First-principles data

- the product complex of the gas-phase protolysis Pt(CH3O)2F4 + CH3OH → Pt(CH3O)3F3 + HF, triplet: ωB97X-D3(BJ) length of the Pt–F bond that is cleaved in the reaction 3.54 Å, bond order (Mayer) of the Pt–F bond broken on going from reactants to products 0.04, length of the H–O bond that is cleaved in the reaction 2.75 Å, bond order (Mayer) of the H–O bond broken on going from reactants to products 0.00, distance between the Pt and O atoms that become bonded in the reaction 2.01 Å, Mayer bond index of the Pt-O bond that the reaction creates 0.59
- prereaction complex for gas-phase formation of Pt(CH3O)2F4 and HF from Pt(CH3O)F5 and CH3OH by protonolysis, triplet: ωB97X-D3(BJ) length of the Pt–F bond that is cleaved in the reaction 2.03 Å, bond order (Mayer) of the Pt–F bond broken on going from reactants to products 0.43, length of the H–O bond that is cleaved in the reaction 1.21 Å, bond order (Mayer) of the H–O bond broken on going from reactants to products 0.50, distance between the Pt and O atoms that become bonded in the reaction 3.65 Å, Mayer bond index of the Pt-O bond that the reaction creates 0.00